| Compound | Symmetry | Case | Method | Remark | Ionization potential [eV] |
|---|---|---|---|---|---|
| ordered Mg2Si0.5Ge0.5 | R-3m | (11-20)-oriented surface, d_slab = 11.2 Å | hybrid DFT (HSE06) | - | 4.18 |
| Ti2N2FBr | - | 2D slab | DFT-PBEsol | doubtful | 6.43 |